Computed values

Formula	Symmetry	System	Functional	Remark	Mean bond length d_H–Ti from the defect H to its 3 nearest Ti atoms (72-atom host supercell, 1×1×1 k-mesh) [Å]	Total spin moment m_spin [Bohr magnetons]
anatase TiO₂	No. 141	H–vacancy defect pair (Hᵢ–V_O), +1 charge state, C_2v configuration	DFT (r2SCAN)	the H fills the vacancy	2.045	0